DFT results

Q: What does PBEsol give for v_Rh× (next to 4 Hf, 1 Mg and 3 Zn) in MgHf₂Rh₄Zn (R3̄m) (relative to the pure elements, supercell of 32 atoms)?
A: The ΔEf is 2.46 eV.

Q: What does MACE-MPA-0 (machine-learned potential) give for FeCu₄Se₃S (Cm)?
A: The V/N is 19.0 Å^3/atom.